DFT results

disilicon dinitride oxide (Si2N2O) (#36), cobalt incorporated on the silicon sublattice, charge 0, spin 5/2, about C1 symmetry, nucleus: Si with 1 O at 1.60 Å and 3 N at 1.72 to 1.73 Å, 3.21 Å from the atom with the most spin
functional: HSE06
remark: the isotropic part lacks core polarization
²⁹Si isotropic hf coupling (Axx + Ayy + Azz)/3: -3.30 MHz
A_dip(²⁹Si) (A∥ = A_iso + 2A_dip): -0.89 MHz

β-Si3N4 (P63/m), Y on Si's site, charge -2, spin 1/2, about Cs symmetry, nucleus: Si with 4 N at 1.72 to 1.73 Å, 7.54 Å from the atom with the most spin
functional: PBEsol on HSE06 geometries
remark: this charge is never the stable one; the isotropic part lacks core polarization
²⁹Si isotropic hf coupling (Axx + Ayy + Azz)/3: -14.7 MHz
A_dip(²⁹Si) (A∥ = A_iso + 2A_dip): -0.62 MHz

4H-silicon carbide (#186), silver incorporated on the silicon sublattice, 4H polytype, charge -2, spin 1/2, on the hexagonal site of Si, about C1 symmetry, nucleus: Si with 4 C at 1.81 to 1.90 Å, 1.81 Å from the atom with the most spin, mean of 2 alike
functional: DD-PBE0 on HSE06 geometries
remark: the isotropic part lacks core polarization
²⁹Si isotropic hf coupling (Axx + Ayy + Azz)/3: 14.4 MHz
A_dip(²⁹Si) (A∥ = A_iso + 2A_dip): 0.17 MHz

silicon (Si), pair made of a platinum substitutional and a selenium substitutional, charge 0, spin 1, about C3v symmetry, nucleus: Si with 1 Pt at 2.32 Å and 3 Si at 2.34 to 2.36 Å, 2.32 Å from the atom with the most spin, mean of 3 alike
functional: r2SCAN on HSE06 geometries
remark: the ground state is unsure; sensitive to the k-mesh; rough, as it's sensitive to the k-mesh; the isotropic part lacks core polarization
²⁹Si isotropic hf coupling (Axx + Ayy + Azz)/3: -53.8 MHz
A_dip(²⁹Si) (A∥ = A_iso + 2A_dip): -9.62 MHz